First-principles data

When ScNb2Pt9 (space group P4/mmm) is calculated with r²SCAN, the unscreened Drude plasma frequency ħω_p is 2.62 eV, the unscreened plasma energy (minimum over polarisation directions) is 1.78 eV, the lowest-energy plasmon is 12.48 eV, the absorptance averaged over the solar spectrum in the opaque limit is 42 %, the fraction of daylight transmitted by a 10-nm-thick film is 11 % and the hyperbolic bandwidth is 0.00 eV.
We ran r²SCAN on FePd9Bi2 (space group No. 123) and found that its 6p-projected electron count per Bi site in the occupied bands is 3.0 and its normalized first moment of the occupied Bi 6p projected density of states about E_F is -4.69 eV.
We ran r²SCAN on ordered Ba0.75Ca0.25Ga (space group No. 12) and found that its net magnetic moment μ is 0.05 μB/atom.
We ran r²SCAN on TiFeGe (space group Amm2) and found that its formation energy per atom is -0.50 eV/atom.